Simulation summary

[ωB97X-D3(BJ)] gas-phase oxidative addition IrCp(CO) + SiH2Cl2 → IrH(SiHCl2)Cp(CO): silicon–hydrogen distance across the broken bond in the product = 2.50 Å, MBO(Si···H) for the cleaved bond in the product = 0.10, newly formed Ir–Si bond distance in the product = 2.30 Å, Mayer bond order of the new Ir-Si bond in the product = 0.92, newly formed Ir–H bond distance in the product = 1.59 Å, Mayer bond order of the new Ir-H bond in the product = 0.82
[scalar-relativistic PBE0] an isolated pair of neutral Ne and Hg atoms, lowest electronic state found, head-on collision, by centre-of-mass energy (remark: not checked against measurements): classical turning point at 1 eV = 2.194 Å, classical turning point at 3 eV = 1.882 Å, classical turning point at 10 eV = 1.560 Å, classical turning point at 30 eV = 1.290 Å, classical turning point at 100 eV = 1.003 Å, classical turning point at 300 eV = 0.759 Å
[DFT-PBEsol] interstitial-type O defect in an electrode/dielectric/electrode stack of TaN(001) and amorphous HfO2 with 4.8 more O per square nanometre, embedded 3.2 Å in the electrode at interface 1, 8.0×10¹³ cm⁻² (remark: one site in one model; includes a wider rearrangement of the stack; not checked against measurements): E_form (E_F = electrode Fermi level, μ referenced to molecular O2) = -1.54 eV
[DFT-PBEsol] the Si adatom on Hf/Si-terminated FeB-type HfSi(001), ideal cut, lowest-energy termination (remark: the same calculation in r2SCAN missed its lab check on pure metals' adatoms; a lower path may exist; this ideal face wouldn't be stable in equilibrium): migration barrier perpendicular to [010] = 1.95 eV
[ωB97M-V//ωB97X-D3(BJ)] the gas-phase dissociation Ru(CO)4(PF3)⁺ → Ru(CO)3(PF3)⁺ + CO (remark: not checked against measurements; far from the other functionals): 0 K dissociation energy = 1.19 eV
[r²SCAN-D4//ωB97X-D3(BJ)] gas-phase negative ion formation via e⁻ + SnCl3I → SnCl2I + Cl⁻ (remark: not checked against measurements): E_th (thermochemical, 0 K) = -0.18 eV
[rev-vdW-DF2] penetration of atomic oxygen into the silicon-terminated (011) surface of IrSi, axes b < a < c, the most weakly bound atom of an adsorbed layer of 5.1 O atoms/nm² (4 per cell), with the others left on the surface, from its most stable site on the surface to that up to 2.15 Å deep (remark: not checked against measurements; the layer reconstructs the surface, and other reconstructions may be lower; metastable, as a structure with a displaced host atom lies lower; a whole plane shifted sideways, so it may depend on the slab's size; rough, as the saddle is mainly a motion of other atoms; the saddle leads to a state with another adatom moved): preexponential factor A at 300 °C = 6e+12 s⁻¹
[r²SCAN+rVV10//rev-vdW-DF2] surface reaction O3_ads → O2_ads + O_ads on Rh(111) with 4.0 × 10¹⁴ cm⁻² of preadsorbed Cl, periodic surface cell of 1.01 square nanometres (remark: the same calculation in rev-vdW-DF2 missed its lab check on clean surfaces' barriers; a stray imaginary mode, so a lower structure may lie near; no saddle was found on the path; the slab's lower magnetic state isn't used): E_max(proposed path) − E(separately adsorbed products) = 2.48 eV, top of the proposed energy profile, with the gas-phase reactant as the zero of energy = -2.75 eV